Simulation summary

Compound & Space group & System & Theory & Defect formation energy [eV] \\
\hline
BaSrPdTiO6 & F-43m & neutral O vacancy, O-rich & r²SCAN+rVV10 & 2.0 \\
columbite-type NiO6V2 & Pbcn & neutral O monovacancy, O-rich conditions & r²SCAN+U & 2.9 \\
GaO2V & R-3m & neutral O monovacancy, O-rich conditions & r2SCAN & 4.7 \\
PoRb3Sc3Se5 & Cm & neutral Se monovacancy, Se-rich conditions & r2SCAN & 4.4 \\
Y2MgPdO6 & P21/c & neutral O vacancy, O-rich & r2SCAN & 3.1 \\
Gd4V3O4Se5 & R-3m & neutral V vacancy, V-rich & r2SCAN & 1.4 \\
tetragonal zircon BiO4V & I4_1/amd & neutral vanadium monovacancy, V-rich conditions & r²SCANh & 11.8 \\
ZrTa2N & P4/nmm & neutral N vacancy, N-rich & r2SCAN & 3.8 \\
As3InO12Sc2 & Imma & neutral O monovacancy, O-rich conditions & r2SCAN & 2.4 \\
Al2Na3O12V3 & Ia-3d & neutral O monovacancy, O-rich conditions & r2SCAN & 5.5 \\
NiO4Sc2 & P4_122 & neutral O monovacancy, O-rich conditions & r²SCAN+U & 6.3 \\
CsAlSnO4 & P21 & neutral O vacancy, O-rich & r2SCAN & 3.7 \\
LiSbTe2 & P-3m1 & neutral Sb monovacancy, Sb-rich conditions & r²SCAN+rVV10 & 1.2 \\
Ag21BCu3O32Si7 & R3 & neutral O monovacancy, O-rich conditions & r2SCAN & 0.1 \\
Ag2AlZr2 & I4/mmm & neutral Zr monovacancy, Zr-rich conditions & r2SCAN & 2.0 \\
TlNbO4 & P2/c & neutral O vacancy, O-rich & HSE06 & 2.1 \\